First-principles data

Cs5KS6 [Amm2] by PBEsol -> energy of mixing from KS and CsS in the P-62m structure 1.51 meV/atom
CsK5S6 [Amm2] by PBEsol -> energy of mixing from KS and CsS in the P-62m structure 5.98 meV/atom